First-principles data

Task: estimate the r²SCAN result for Mg2SiS4 in #121.
Answer: occupation n_3p per Si atom 2.2, occupation n_3p per S atom 5.0 and centroid of the occupied S 3p PDOS (E_VBM = 0) -1.83 eV

Task: estimate the r²SCAN result for Ca2IrZn7 in #115.
Answer: occupation n_5d per Ir atom 8.6, occupied Ir 5d band centre relative to E_F -2.29 eV, occupation n_3d per Zn atom 10 and occupied Zn 3d band centre relative to E_F -7.47 eV

Q: What does r²SCAN give for cubic perovskite potassium magnesium trichloride?
A: The occupation n_3p per K atom is 6.0, the centroid of the occupied K 3p PDOS (E_VBM = 0) is -11.67 eV, the occupation n_3p per Cl atom is 5.8 and the centroid of the occupied Cl 3p PDOS (E_VBM = 0) is -1.46 eV.

Q: What does r2SCAN+rVV10 give for CaSn5Br12 in #12?
A: The occupation n_5s per Sn atom is 2.0, the centroid of the occupied Sn 5s PDOS (E_VBM = 0) is -4.92 eV, the occupation n_5p per Sn atom is 1.4, the occupation n_4p per Br atom is 5.4 and the centroid of the occupied Br 4p PDOS (E_VBM = 0) is -2.35 eV.

Q: What does r2SCAN+rVV10 give for FrKSb3 in #69?
A: The occupation n_3p per K atom is 6.0, the occupied K 3p band centre relative to E_F is -15.02 eV, the occupation n_5s per Sb atom is 1.7, the occupied Sb 5s band centre relative to E_F is -9.34 eV, the occupation n_5p per Sb atom is 3.7 and the occupied Sb 5p band centre relative to E_F is -2.54 eV.

Q: What does r²SCAN give for antiperovskite Li3HTe?
A: The occupation n_1s per H atom is 1.6, the centroid of the occupied H 1s PDOS (E_VBM = 0) is -3.23 eV, the occupation n_5s per Te atom is 1.8, the centroid of the occupied Te 5s PDOS (E_VBM = 0) is -10.38 eV, the occupation n_5p per Te atom is 5.3 and the centroid of the occupied Te 5p PDOS (E_VBM = 0) is -1.84 eV.

Task: estimate the r²SCAN result for diindium trisulfide in #70.
Answer: occupation n_5s per In atom 0.9, centroid of the occupied In 5s PDOS (E_VBM = 0) -5.56 eV, occupation n_5p per In atom 1.5, occupation n_3p per S atom 4.6 and centroid of the occupied S 3p PDOS (E_VBM = 0) -1.93 eV

Task: estimate the r²SCAN result for TaO(AsO4) in #85.
Answer: occupation n_5d per Ta atom 2.3, centroid of the occupied Ta 5d PDOS (E_VBM = 0) -3.49 eV, occupation n_4s per As atom 0.5, centroid of the occupied As 4s PDOS (E_VBM = 0) -8.96 eV, occupation n_4p per As atom 1.1 and centroid of the occupied As 4p PDOS (E_VBM = 0) -5.17 eV

Q: What does r²SCAN give for La2ZnTi3O10 in I-4m2?
A: The occupation n_3d per Ti atom is 2.0, the centroid of the occupied Ti 3d PDOS (E_VBM = 0) is -3.14 eV, the occupation n_2p per O atom is 4.9 and the centroid of the occupied O 2p PDOS (E_VBM = 0) is -2.16 eV.

Q: What does r2SCAN+rVV10 give for Ag2HgGeTe4 in #121?
A: The occupation n_4d per Ag atom is 9.9, the occupied Ag 4d band centre relative to E_F is -4.18 eV, the occupation n_5d per Hg atom is 10, the occupied Hg 5d band centre relative to E_F is -7.20 eV, the occupation n_4s per Ge atom is 1.4 and the occupied Ge 4s band centre relative to E_F is -9.73 eV.

Q: What does r2SCAN+rVV10 give for rock-salt rubidium bromide?
A: The occupation n_4p per Rb atom is 6.0, the centroid of the occupied Rb 4p PDOS (E_VBM = 0) is -8.69 eV, the occupation n_4p per Br atom is 5.8 and the centroid of the occupied Br 4p PDOS (E_VBM = 0) is -0.37 eV.

Task: estimate the r²SCAN result for pyrochlore ytterbium dititanate.
Answer: occupation n_5d per Yb atom 1.1, centroid of the occupied Yb 5d PDOS (E_VBM = 0) -3.40 eV, occupation n_4f per Yb atom 13.1, centroid of the occupied Yb 4f PDOS (E_VBM = 0) -1.47 eV, occupation n_3d per Ti atom 1.9 and centroid of the occupied Ti 3d PDOS (E_VBM = 0) -3.58 eV